Calculated properties

Task: estimate the GFN1-xTB (tight binding) result for GaAl4As5 in #119 ([110] axis strained uniaxially by +2%).
Answer: volume 22.3 Å³/atom